Computed values

Formula  System  Functional  Remark  s-channel spin population in the atom's projector augmented-wave sphere [electrons]  p-orbital spin population in the atom's PAW sphere [electrons]  on-site d spin population (PAW sphere) [electrons]
InGaZnO4 with an amorphous structure  In atom (neighbours O at 2.15, 2.15, 2.19, 2.19, 2.23 and 2.24 Å; nearest metal Ga at 2.96 Å; 4.83 Å from the defect) at an O vacancy (charge +1; the missing O was bonded to 1 In, 1 Ga and 1 Zn; nearest metals Ga at 1.7 Å, Zn at 2.1 Å, In at 2.2 Å, Zn at 2.8 Å and Zn at 3.0 Å)  LAK on r2SCAN geometries  a learned potential made the glass; this form is never the stable one in HSE06  0.001  0.001  0.001